DFT results

According to r2SCAN, Cs2PbS3 [C2/m] has a net magnetization of 0.00 Bohr magnetons per atom.
According to r2SCAN+rVV10, ZnGe4(AsO4)6 [R-3] has an electron DOS mass of 0.41 m_e, a hole DOS mass of 20.90 m_e, a smallest splitting between the lowest and next conduction bands near the conduction band minimum of 1.93 eV, an electron effective mass in the lightest direction of 0.39 m_e, a maximum directional electron effective mass of 0.43 m_e and a magnitude of the exchange splitting of the conduction band edge of 0.00 eV.
According to the study of adsorption in BEEF-vdW (on RPBE's structures), a (112)-oriented NbSi surface [I41/amd] (slab: large) has a σ_BEEF-vdW(ΔE_ads(H)) of 0.06 eV.
At the G0W0 with spin-orbit coupling level, SeO2 [P41212] shows a calculated band gap E_g of 4.31 eV.
According to a fit to the RPA's screening (on r2SCAN's bands), GeSiB5 [Cm] has a screening wavenumber of 1.36 Å⁻¹.
At the r2SCAN level, a (21-2)-oriented LiPt4Cu7 surface [P2/m] shows an adsorption energy of the undissociated H2O molecule with the r²SCAN meta-GGA of -0.64 eV.
At the r2SCAN level, a (111)-oriented Ni6OsZn surface [Fm-3m] shows a surface energy γ of 2.14 J m⁻².
According to HSE06, CaGaAl3O7 [C2] has a net magnetization of 0.00 Bohr magnetons per atom.
At the r2SCAN+rVV10 level, NaSbTe2 [Fd-3m] shows a compression modulus of 35 GPa.
According to HSE06, Sr2Ca2Ru2O9 [P321] has an enthalpy of formation of -2.12 eV atom⁻¹.
At the r2SCAN level, Cu4Si [P213] shows a calculated band gap E_g of 0.00 eV.
At the r2SCAN level, KBaZrTaO6 [P4/nmm] shows an atomic volume of 13.8 A^3/atom.
At the r2SCAN+U level, Ba15EuNi16O32 [Pmm2] shows a D_calc of 6.11 g/cc and a formation energy with respect to competing phases of 46 meV per atom.
According to r2SCAN, the (100) surface of Nd4Cu3Sb8 [P-42m] has a workfunction of 4.23 eV.
According to r2SCAN, Mn3MoN4 [P-43m] has a largest atomic magnetic moment of 3.66 Bohr magnetons, a volume magnetization μ_0M of 0.00 T and a min(E_non-FM) − E_FM of -393.1 meV per magnetic atom.
According to r2SCAN, Co6Pt18BP3 [Pmmm] has a G-modulus of 77 GPa and a Young's modulus of 207 GPa.